α-AlF3(01-12) (CN = 5 site), reaction Al* + 3 F* + SiBr4(g) → Al vacancy + AlF2Br(g) + SiFBr3(g) at a top Al atom (originally bonded to 5 F), lateral cell area of 1.92 nm² by ωB97M-V//r²SCAN+rVV10 (remark: r2SCAN+rVV10 missed its lab check on which materials etch) -> ΔE_rxn per atom removed (overall reaction) 5.14 eV
clean α-Al2O3(0001), reaction Al* + 3 HCOOH(g) → Al vacancy holding 3 H + Al(HCOO)3(g) at a top Al atom (originally bonded to 3 O), lateral cell area of 1.37 nm² by r²SCAN+rVV10 (remark: this method missed its lab check on which materials etch) -> ΔE_rxn per atom removed (overall reaction) -2.22 eV